First-principles data

In the lab, BaPd2As2 (I4/mmm) shows a = 4.486, c = 10.315 Å (high-temperature form, ThCr2Si2 type).
Task: estimate the DFT-r2SCAN result for ThCr2Si2-type BaPd<sub>2</sub>As<sub>2</sub>.
Answer: unit cell dimension a 4.493 Å and lattice parameter c 10.59 Å

In experiments on Mg0.5Zn0.5O (alloy), the band gap is 4.5 eV (film, metastable solid solution).
Q: What does HSE06@PBE give for hexagonal MgZnO<sub>2</sub> (P-6m2, #187)?
A: The theoretical band gap E<sub>g</sub> is 3.02 eV.

Task: estimate the MACE-MPA-0 (machine-learned potential) result for monoclinic Mg<sub>2</sub>Ag<sub>4</sub>SiGeTe<sub>8</sub> (C2, #5).
Answer: mean atomic volume 32.8 Å³/atom

Task: estimate the DFT-PBE result for a thin film exposing the (110) face of ReRh (~10 Å thick ({100} of the parent cubic lattice), outermost Rh replaced by Co).
Answer: near-Fermi-level density of states (DOS, window half-width ≈ 0.2 eV) 1.305 states/eV per atom, spin polarization ratio near the Fermi energy -9.23 % and largest on-site spin moment 0.886 μB

Q: What does DFT (LDA) give for monoclinic SnCN<sub>2</sub>H<sub>5</sub>IBr<sub>2</sub> (Pm, #6)?
A: The hole eff. mass (directional harmonic avg.) is 0.153 m₀.

Task: estimate the DFT-PBE result for the trigonal CdHg<sub>2</sub>Se<sub>3</sub>(11-20) surface (P3m1, #156) (thickness t = 8.7 Å).
Answer: theoretical smallest direct gap 0.827 eV

Q: What does DFT-r2SCAN give for a C substitutional on N (site 2 of 4) in α-Si<sub>3</sub>N<sub>4</sub> (1/16 substitution) (remark: doubtful: it includes the strain energy of another functional's geometry)?
A: The ΔE<sub>sub</sub> is 3.50 eV.

Q: What does DFT (LDA) give for a neutral native C interstitial in 4H-SiC (silicon-rich, 72 atoms/cell) (remark: doubtful: it includes the strain energy of another functional's geometry)?
A: The energy of formation is 7.00 eV.

Q: What does PET-OMAD-S (machine-learned potential) give for orthorhombic Sc<sub>3</sub>Ta<sub>3</sub>AlGaN<sub>2</sub> (Amm2, #38)?
A: The ΔE<sub>f</sub> is -0.91 eV/atom.

Q: What does DFT-r2SCAN give for orthorhombic ZrTiSi<sub>2</sub> (Pmc2<sub>1</sub>, #26)?
A: The near-Fermi-level density of states (DOS, window half-width ≈ 0.2 eV) is 0.262 states/eV per atom.

Task: estimate the DFT-PBEsol result for the (001) surface of rutile HfO2 (P42/mnm) (9.6 Å film).
Answer: ionization potential (IP) 6.05 eV

Q: What does DFT-PBE give for the (001) surface of Ta2TiGe2Si4 (C222) (6.7 Å film)?
A: The ⟨d<sub>NN</sub>⟩ is 2.594 Å, the film thickness (nucleus to nucleus) is 4.685 Å and the separation of the closest pair of atoms is 2.577 Å.

Task: estimate the DFT (LDA) result for Co substituting for Ni in Fe2PtNi (Cmmm) (25% Co).
Answer: near-Fermi-level density of states (DOS, window half-width ≈ 0.4 eV) 0.903 states/eV per atom, spin polarization ratio near the Fermi energy -44.39 %, total magnetization of the cell 26.41 μB and largest on-site spin moment 2.717 μB

Task: estimate the DFT-PBEsol result for a neutral Li interstitial in BSbO4 (I-4) (24-atom cell, from the pure elements).
Answer: energy of formation -2.76 eV

Q: What does DFT-r2SCAN give for monoclinic Ta<sub>2</sub>Nb<sub>4</sub>AsP<sub>5</sub> (Cm, #8)?
A: The theoretical HOMO-LUMO energy gap ΔE<sub>HL</sub> is 0.000 eV.

Q: What does DFT-PBEsol give for the trigonal Sc<sub>3</sub>C<sub>2</sub>F(11-20) surface (P-3m1, #164) (thickness t = 5.0 Å)?
A: The EA is 3.21 eV.

Q: What does HSE06@PBE give for an ultrathin sheet of monoclinic BiSb<sub>3</sub>Se<sub>3</sub>Te<sub>3</sub> (Cm, #8) (number of layers: 1)?
A: The theoretical smallest direct gap is 1.484 eV.

Q: What does PBE+D3(BJ) give for an ultrathin sheet of trigonal InGaS<sub>2</sub> (P-3m1, #164) (2-layer stack) (remark: doubtful)?
A: The EA is 4.85 eV.

Q: What does SevenNet-0+D3(BJ) (machine-learned potential) give for triclinic In<sub>8</sub>O<sub>11</sub>N (P1, #1) (mid pair) (remark: doubtful: the cells may differ in a second way, such as a distortion that only some of them made, so their differences needn't come from the stated change)?
A: The pair interaction energy E<sub>int</sub> (negative values indicate attraction) is 0.535 eV.

Task: estimate the DFT-PBE result for the orthorhombic WCrGe<sub>2</sub>Si<sub>2</sub>(010) surface (Amm2, #38) (thickness t = 4.6 Å) (remark: doubtful).
Answer: near-Fermi-level density of states (DOS, window half-width ≈ 0.2 eV) 0.975 states/eV per atom

Task: estimate the PET-OMAD-S (machine-learned potential) result for tetragonal Al<sub>4</sub>Sb<sub>2</sub>AsBi (I-42m, #121).
Answer: mean atomic volume 28.1 Å³/atom

Q: What does rVV10 give for the orthorhombic Ti<sub>2</sub>SeS(100) surface (Imm2, #44) (thickness t = 6.6 Å)?
A: The EA is 4.01 eV.

Q: What does DFT-PBEsol give for a Se substitutional on As (5-fold site) in monoclinic In<sub>3</sub>GaAs<sub>2</sub>Sb<sub>2</sub> (Pm, #6) (1/8 substitution)?
A: The near-Fermi-level density of states (DOS, window half-width ≈ 0.4 eV) is 0.384 states/eV per atom.

Task: estimate the DFT-PBEsol result for a thin film exposing the (010) face of CrMnAs<sub>2</sub> (roughly 12 angstroms thick, using the ordered phase's crystallographic axes).
Answer: unit cell dimension a 3.249 Å, cell length b 5.576 Å, ⟨d<sub>NN</sub>⟩ 2.350 Å and thickness between the outermost atoms 11.14 Å